Compound & Symmetry & System & Method & Remark & Result \\
\hline
Rh$_{2}$SrSiAs(100) & I4mm, tetragonal & 6.2-Å-thick slab & r²SCAN+D3(BJ) & - & work function Φ 3.82 eV \\
W3Mo2S6Se4 & Cm & - & r²SCAN+D3(BJ) & - & E$_{f}$ -0.88 eV/atom \\
Cd$_{4}$Mg$_{2}$S$_{3}$Se$_{3}$ & P2/m, monoclinic & selenium-site arsenic (next to 2 Cd and 4 Mg), substitution level 1/6 & HSE06 & - & calculated largest spacing between adjacent energy levels near the Fermi level 0.240 eV; calculated energy separation between the highest filled and lowest empty states 0.000 eV \\
AgSbS & Pnma, orthorhombic & - & mBEEF & doubtful: it includes the strain energy of another functional's geometry & E$_{f}$ -0.15 eV/atom \\
MnWTa$_{2}$ & Fm$\bar{3}$m, cubic & - & PET-OMat-S (machine-learned potential) & - & G$_{Hill}$ 87.90 GPa; Young's modulus (Voigt–Reuss–Hill average) 234.9 GPa; elastic stiffness coefficient c$_{11}$ 376.7 GPa; elastic stiffness coefficient c$_{12}$ 170.8 GPa; elastic stiffness coefficient c$_{44}$ 79.09 GPa; Poisson's ratio ν$_{H}$ in the Hill approximation 0.337 \\
YbCuSb2 & P4/nmm & (100) surface, 12.9 Å film & HSE06 & - & near-Fermi-level density of states (DOS, window half-width ≈ 0.2 eV) 0.336 states/eV per atom \\
Pt$_{8}$Ti(100) & I4/mmm, tetragonal & 12.4-Å-thick slab & PBEsol & - & work function Φ 5.35 eV \\
Sn$_{4}$GeS$_{4}$Se$_{6}$ & P1, triclinic & tin-site aluminum (site 4 of 4), substitution level 1/8 & r²SCAN+D3(BJ) & - & calculated largest spacing between adjacent energy levels near the Fermi level 0.654 eV; calculated energy separation between the highest filled and lowest empty states 0.000 eV \\